{"formula": "HfRhAs", "sg": "Pnma, #62", "xc": "r2SCAN meta-GGA", "magnetic moment [μB/atom]": 0.00}
{"formula": "BiSc₂Se₃I₃", "sg": "P2₁/m, #11", "xc": "r²SCAN+D4", "magnetic moment [μB/atom]": 0.00}